| Formula | Space group | System | Method | Result |
|---|---|---|---|---|
| NbTi2Ge6 | C222, no. 21 | - | PET-MAD-S 1.6 (machine-learned potential) | ΔEf -0.37 eV per atom |
| Mn2B | I4/mcm, no. 140 | at 8 GPa | GGA-PBEsol | D(E) averaged from about 0.2 eV below to about 0.2 eV above EF 0.768 states/eV per atom |
| NbAs | I41md, no. 109 | -1.2% biaxial strain in the (100) plane | HSE06 hybrid DFT | energy difference ΔE with respect to the unstrained lattice 4.867 meV per atom; average in-plane stress (tensile positive) -3.323 GPa |
| Co2ScBSi | I4mm, no. 107 | - | r2SCAN meta-GGA | (ρλ)_c 7.711 10⁻¹⁶ Ω m² |